Calculated properties

With r2SCAN+rVV10, we obtain for Tl₂PbHfSe₄ (space group #15) a shear modulus of 24 GPa and a Young's modulus of 61 GPa.